Calculated properties

Compound	Symmetry	Method	Result
CaGe(SO4)3	R3c	r2SCAN	rms displacement along one axis at 0 K (Ca) 0.049 Å; rms displacement along one axis at 0 K (Ge) 0.035 Å; rms displacement along one axis at 0 K (S) 0.040 Å; rms displacement along one axis at 0 K (O) 0.063 Å
orthorhombic CdCsSmTe3	Cmcm, No. 63	r²SCAN+rVV10	rms displacement along one axis at 0 K (Cs) 0.052 Å; rms displacement along one axis at 0 K (Sm) 0.040 Å; rms displacement along one axis at 0 K (Cd) 0.046 Å; rms displacement along one axis at 0 K (Te) 0.042 Å
orthorhombic MgO4Ti2	Imma, No. 74	r²SCAN+U	rms displacement along one axis at 0 K (Mg) 0.050 Å; rms displacement along one axis at 0 K (Ti) 0.041 Å; rms displacement along one axis at 0 K (O) 0.054 Å
ThIrGa	P-62m	r2SCAN	rms displacement along one axis at 0 K (Th) 0.029 Å; rms displacement along one axis at 0 K (Ir) 0.033 Å; rms displacement along one axis at 0 K (Ga) 0.042 Å
Lu2TiO5	Pnma	r2SCAN	rms displacement along one axis at 0 K (Lu) 0.029 Å; rms displacement along one axis at 0 K (Ti) 0.036 Å; rms displacement along one axis at 0 K (O) 0.054 Å
cubic Hf6N8Sc	Fm-3m, No. 225	r2SCAN	rms displacement along one axis at 0 K (Sc) 0.035 Å; rms displacement along one axis at 0 K (Hf) 0.027 Å; rms displacement along one axis at 0 K (N) 0.050 Å
CuPt-ordered InGaP2	R3m	r2SCAN	rms displacement along one axis at 0 K (In) 0.040 Å; rms displacement along one axis at 0 K (Ga) 0.043 Å; rms displacement along one axis at 0 K (P) 0.048 Å
ZnSeO3	Pbca	r2SCAN	rms displacement along one axis at 0 K (Zn) 0.045 Å; rms displacement along one axis at 0 K (Se) 0.039 Å; rms displacement along one axis at 0 K (O) 0.061 Å